TlBi4O4Cl7 [C2221] / HSE06+D3 / net magnetic moment 0.00 μB/atom
GaSb with 10% GaAs, doped with 10^18.85 cm⁻³ Zn, grown at 400 °C with anion share 0.7 and 10^−1 bar of hydrogen, annealed at 400 °C / HSE (33% exact exchange) defect energies in mass action (remark: an upper limit) / log10 of the compensating charge per cm³ 12
⅔ CN + ⅓ I on the Si face of 3C-SiC(111) at −1% strain / DFT (PBEsol) / grafting energy 0.386 eV per site
Zn₃Pt₂NiSb₃ [P3m1] / DFT (PBE) / formation energy -0.34 eV/atom
CoThP [P6₃/mmc] / DFT (r2SCAN) / density 9.90 g/cm³ / energy above competing phases 53 meV/atom / cohesive energy 5.79 eV/atom / states at Fermi level 0.73 per eV per atom
double perovskite MgPb₂TeO₆ [Fm3̄m] / r2SCAN+rVV10 / density-of-states mass of the electrons 0.50 mₑ / electron mass in the lightest direction 0.50 mₑ / electron mass in the heaviest direction 0.50 mₑ / electrons' distance to the next band at their edge 3.89 eV / density-of-states mass of the holes 2.26 mₑ / hole mass in the lightest direction 0.85 mₑ
PtV [P4/mmm], (100) slab / DFT (PBE) / surface energy 2.56 J/m2
NbEuF₆ [R3̄m] / DFT (r2SCAN) / density 3.57 g/cm³ / energy above competing phases 71 meV/atom / cohesive energy 5.31 eV/atom
Bi₅Au₃Sb [P31m], (0001) slab / RPBE / adsorption energy of O by RPBE 1.20 eV / adsorption energy of OH by RPBE 0.42 eV / adsorption energy of O less that of OH by RPBE 0.77 eV
Ir₂SmSi₂ [I4/mmm], interstitial hydrogen atom / DFT (PBEsol) (remark: 4f moments left out) / binding energy of one added H atom -0.39 eV / volume that one added H atom takes up 1.9 Å³ / change of the cell's net moment with one H atom added 0.00 μB
YKO₂ [R3̄m] / DFT (r2SCAN) / density 4.15 g/cm³ / energy above competing phases -142 meV/atom / cohesive energy 5.67 eV/atom
Tl3GaS3 [P-1] / optB86b-vdW / volume 26.4 Å³/atom